Simulation summary

r²SCAN+rVV10 gives ordered Sr0.5Ca0.5Cu (R3m) a ρλ figure of merit along the worst transport axis of 19.0 ×10⁻¹⁶ Ω m².